r²SCAN gives ordered Mo1.5W0.5Ru5Cu in Imm2 a ρ of 12.13 g/cc, a ⟨dNN⟩ of 2.651 Å, a unit-cell edge length a of 5.460 Å, a lattice constant b of 8.628 Å, a cell parameter along the c axis of 9.350 Å and an avg. distance from W to its 12 NNs of 2.700 Å.